With DFT-r2SCAN, we obtain for Zn3BeS4 in R3m a largest principal value of the r2SCAN BTE lattice thermal conductivity tensor at 300 K of 19.32 W/(m K).
With r2SCAN+rVV10, we obtain for defect chalcopyrite CdGa2Se4 a largest principal value of the r2SCAN BTE lattice thermal conductivity tensor at 300 K of 5.33 W/(m K).
With DFT-r2SCAN, we obtain for Zn3TeS2 in Cc a largest principal value of the r2SCAN BTE lattice thermal conductivity tensor at 300 K of 14.71 W/(m K).
Calculations on orthorhombic BeB2C2 in Pmmn with DFT-r2SCAN yield a largest principal value of the r2SCAN BTE lattice thermal conductivity tensor at 300 K of 164.16 W/(m K).
With DFT-r2SCAN, we obtain for cubic La3Au3Sb4 in I-43d a largest principal value of the r2SCAN BTE lattice thermal conductivity tensor at 300 K of 1.51 W/(m K).
With r2SCAN+rVV10, we obtain for PdTeIBr in P-1 a largest principal value of the r2SCAN BTE lattice thermal conductivity tensor at 300 K of 2.15 W/(m K).
With DFT-r2SCAN, we obtain for tetragonal Lu2WO6 in P4_2/mnm a largest principal value of the r2SCAN BTE lattice thermal conductivity tensor at 300 K of 11.82 W/(m K).
With DFT-r2SCAN, we obtain for orthorhombic AgMg2InSe4 in Pmn2_1 (temperature: 300) a largest principal value of the r2SCAN BTE lattice thermal conductivity tensor at 300 K of 1.87 W/(m K), a lattice contribution to the thermal conductivity at 300 K (directional average, single isotope per element, r2SCAN + BTE) of 1.80 W/(m K), a 4-phonon to total scattering rate ratio τ_4ph⁻¹/τ_tot⁻¹ for heat-carrying modes at 300 K (r2SCAN) of 25.4 %, a r2SCAN BTE mean free path Λ50 at 50% thermal conductivity accumulation at 300 K of 58.8 nm, a BTE-calculated LTC along the a axis at 300 K using r2SCAN of 1.87 W/(m K) and a phonon thermal conductivity along b at 300 K from r²SCAN Boltzmann transport calculations of 1.68 W/(m K).
Calculations on tetragonal Zn5TeSe4 in I-4 (temperature: 300) with r2SCAN+rVV10 yield a largest principal value of the r2SCAN BTE lattice thermal conductivity tensor at 300 K of 13.27 W/(m K), a lattice contribution to the thermal conductivity at 300 K (directional average, single isotope per element, r2SCAN + BTE) of 13.67 W/(m K), a four-phonon contribution to the total scattering rate of heat-carrying phonons at 300 K (dispersion-corrected r2SCAN) of 14.2 %, a r2SCAN BTE mean free path Λ50 at 50% thermal conductivity accumulation at 300 K of 165.4 nm, a BTE-calculated LTC along the a axis at 300 K using r2SCAN of 13.27 W/(m K) and a phonon thermal conductivity along b at 300 K from r²SCAN Boltzmann transport calculations of 13.27 W/(m K).
With DFT-r2SCAN, we obtain for tetragonal ZnBeSe2 in I-42d a largest principal value of the r2SCAN BTE lattice thermal conductivity tensor at 300 K of 18.07 W/(m K) and a r2SCAN isotope effect P = (κ_pure − κ_nat)/κ_nat on the lattice thermal conductivity at 300 K of 7.09 %.
Calculations on trigonal CaAs2O6 in P-31m with DFT-r2SCAN yield a largest principal value of the r2SCAN BTE lattice thermal conductivity tensor at 300 K of 21.76 W/(m K).
Calculations on Ba2TiO4 in P21/c with DFT-r2SCAN yield a largest principal value of the r2SCAN BTE lattice thermal conductivity tensor at 300 K of 1.54 W/(m K).
Calculations on chalcopyrite CuBSe2 in I-42d with DFT-r2SCAN yield a largest principal value of the r2SCAN BTE lattice thermal conductivity tensor at 300 K of 7.93 W/(m K) and a r2SCAN isotope effect P = (κ_pure − κ_nat)/κ_nat on the lattice thermal conductivity at 300 K of 3.6 %.
Calculations on double perovskite La2MgGeO6 with DFT-r2SCAN yield a largest principal value of the r2SCAN BTE lattice thermal conductivity tensor at 300 K of 3.80 W/(m K).
With DFT-r2SCAN, we obtain for rhombohedral La4Ti3O12 in R-3 a largest principal value of the r2SCAN BTE lattice thermal conductivity tensor at 300 K of 2.85 W/(m K).
Calculations on tetragonal ZnIn2GeN4 in I-42m with DFT-r2SCAN yield a largest principal value of the r2SCAN BTE lattice thermal conductivity tensor at 300 K of 38.95 W/(m K), a lattice contribution to the thermal conductivity at 300 K (directional average, single isotope per element, r2SCAN + BTE) of 40.29 W/(m K), a 4-phonon to total scattering rate ratio for heat-carrying modes (phonon BTE, r2SCAN, 300 K) of 4.3 %, a r2SCAN BTE mean free path Λ50 at 50% thermal conductivity accumulation at 300 K of 204.4 nm, a BTE-calculated LTC along the a axis at 300 K using r2SCAN of 38.94 W/(m K) and a phonon thermal conductivity along b at 300 K from r²SCAN Boltzmann transport calculations of 38.94 W/(m K).
Calculations on Mg4Te3Se in P-4m2 with r2SCAN+rVV10 yield a largest principal value of the r2SCAN BTE lattice thermal conductivity tensor at 300 K of 10.68 W/(m K).
With DFT-r2SCAN, we obtain for Sr5Bi2O2 in C2/m (temperature: 300) a largest principal value of the r2SCAN BTE lattice thermal conductivity tensor at 300 K of 1.24 W/(m K), a lattice contribution to the thermal conductivity at 300 K (directional average, single isotope per element, r2SCAN + BTE) of 1.16 W/(m K), a 4-phonon to total scattering rate ratio for heat-carrying modes (phonon BTE, r2SCAN, 300 K) of 8.4 %, a r2SCAN BTE mean free path Λ50 at 50% thermal conductivity accumulation at 300 K of 9.0 nm, a BTE-calculated LTC along the a axis at 300 K using r2SCAN of 1.03 W/(m K) and a phonon thermal conductivity along b at 300 K from r²SCAN Boltzmann transport calculations of 1.20 W/(m K).
With DFT-r2SCAN, we obtain for monoclinic La3RhO6 in P2_1/c (temperature: 300) a largest principal value of the r2SCAN BTE lattice thermal conductivity tensor at 300 K of 2.01 W/(m K), a lattice contribution to the thermal conductivity at 300 K (directional average, single isotope per element, r2SCAN + BTE) of 1.98 W/(m K), a 4-phonon to total scattering rate ratio for heat-carrying modes (phonon BTE, r2SCAN, 300 K) of 5.6 %, a r2SCAN BTE mean free path Λ50 at 50% thermal conductivity accumulation at 300 K of 23.5 nm, a BTE-calculated LTC along the a axis at 300 K using r2SCAN of 1.96 W/(m K) and a phonon thermal conductivity along b at 300 K from r²SCAN Boltzmann transport calculations of 2.01 W/(m K).
With DFT-r2SCAN, we obtain for monoclinic ZnAs2 a largest principal value of the r2SCAN BTE lattice thermal conductivity tensor at 300 K of 12.30 W/(m K).
Calculations on chalcopyrite ZnSiSb2 with r2SCAN+rVV10 yield a largest principal value of the r2SCAN BTE lattice thermal conductivity tensor at 300 K of 21.87 W/(m K).
Calculations on orthorhombic MgIn2GeN4 in Pmn2_1 (temperature: 300) with r2SCAN+rVV10 yield a largest principal value of the r2SCAN BTE lattice thermal conductivity tensor at 300 K of 50.60 W/(m K), a lattice contribution to the thermal conductivity at 300 K (directional average, single isotope per element, r2SCAN + BTE) of 47.18 W/(m K), a four-phonon contribution to the total scattering rate of heat-carrying phonons at 300 K (dispersion-corrected r2SCAN) of 3.49 %, a r2SCAN BTE mean free path Λ50 at 50% thermal conductivity accumulation at 300 K of 341.7 nm, a BTE-calculated LTC along the a axis at 300 K using r2SCAN of 50.60 W/(m K) and a phonon thermal conductivity along b at 300 K from r²SCAN Boltzmann transport calculations of 43.07 W/(m K).
Calculations on tetragonal Sr3Ge2O7 in I4/mmm with DFT-r2SCAN yield a largest principal value of the r2SCAN BTE lattice thermal conductivity tensor at 300 K of 9.10 W/(m K).
Calculations on chalcopyrite ZnSiAs2 with DFT-r2SCAN yield a largest principal value of the r2SCAN BTE lattice thermal conductivity tensor at 300 K of 22.66 W/(m K).
Calculations on BaPo in Fm-3m with DFT-r2SCAN yield a largest principal value of the r2SCAN BTE lattice thermal conductivity tensor at 300 K of 5.59 W/(m K).
With DFT-r2SCAN, we obtain for orthorhombic Al2Sn2S5 in Pna2_1 a largest principal value of the r2SCAN BTE lattice thermal conductivity tensor at 300 K of 1.70 W/(m K).
With DFT-r2SCAN, we obtain for orthorhombic Cd2SeS in Pna2_1 (temperature: 300) a largest principal value of the r2SCAN BTE lattice thermal conductivity tensor at 300 K of 7.34 W/(m K), a lattice contribution to the thermal conductivity at 300 K (directional average, single isotope per element, r2SCAN + BTE) of 6.90 W/(m K), a 4-phonon to total scattering rate ratio for heat-carrying modes (phonon BTE, r2SCAN, 300 K) of 33.3 %, a r2SCAN BTE mean free path Λ50 at 50% thermal conductivity accumulation at 300 K of 231.1 nm, a BTE-calculated LTC along the a axis at 300 K using r2SCAN of 6.93 W/(m K) and a phonon thermal conductivity along b at 300 K from r²SCAN Boltzmann transport calculations of 6.05 W/(m K).
Calculations on monoclinic ThB2O5 in C2/c with DFT-r2SCAN yield a largest principal value of the r2SCAN BTE lattice thermal conductivity tensor at 300 K of 2.90 W/(m K).
With r2SCAN+rVV10, we obtain for triclinic SnV4O12 in P-1 (temperature: 300) a largest principal value of the r2SCAN BTE lattice thermal conductivity tensor at 300 K of 4.52 W/(m K), a lattice contribution to the thermal conductivity at 300 K (directional average, single isotope per element, r2SCAN + BTE) of 3.38 W/(m K), a 4-phonon to total scattering rate ratio for heat-carrying modes (phonon BTE, r2SCAN, 300 K) of 12.7 %, a r2SCAN BTE mean free path Λ50 at 50% thermal conductivity accumulation at 300 K of 20.9 nm, a BTE-calculated LTC along the a axis at 300 K using r2SCAN of 3.71 W/(m K) and a phonon thermal conductivity along b at 300 K from r²SCAN Boltzmann transport calculations of 4.47 W/(m K).
Calculations on YAP (YAlO3) with DFT-r2SCAN yield a largest principal value of the r2SCAN BTE lattice thermal conductivity tensor at 300 K of 12.27 W/(m K).
Calculations on monoclinic CdP4 in P2_1/c with r2SCAN+rVV10 yield a largest principal value of the r2SCAN BTE lattice thermal conductivity tensor at 300 K of 1.71 W/(m K).
Calculations on monoclinic NdYBr3 in C2/m with r2SCAN+rVV10 yield a largest principal value of the r2SCAN BTE lattice thermal conductivity tensor at 300 K of 4.08 W/(m K).